Computed values

formula; functional; remark; harmonic free energy of adsorption at 10 Pa and 200 °C [eV]; harmonic free energy of adsorption at 10 Pa and 300 °C [eV]; harmonic free energy of adsorption at 10 Pa and 400 °C [eV]
AlCl₂I adsorbed on RhAl(110) exposing both Al and Rh atoms; r2SCAN+rVV10//rev-vdW-DF2; "the same calculation in rev-vdW-DF2 missed its lab check on binding energies; a pose with a barely broken bond is lower; some starts fell apart, so it may be short-lived"; -1.36; -1.10; -0.85